Computed values

[DFT (r2SCAN)] argutite (germanium dioxide), nearest-neighbor V_Ge–Si_Ge pair, charge -2, C1 symmetry, atom: the defect's Si, with 6 O as neighbours: Einstein wavenumber ν̃_E in the stiffest direction with the remaining atoms held fixed = 544 cm^-1, Einstein-oscillator wavenumber ν̃_E for one atom vibrating along its second-stiffest axis in an otherwise rigid lattice = 471 cm^-1, Einstein wavenumber along the softest principal axis (all other atoms fixed) = 455 cm^-1